First-principles data

According to PBEsol, trigonal lithium silver hydride LiAg2H6 in P321 ((10-10) in-plane biaxial strain of -3%) has a mean atomic volume of 8.5 Å^3/atom.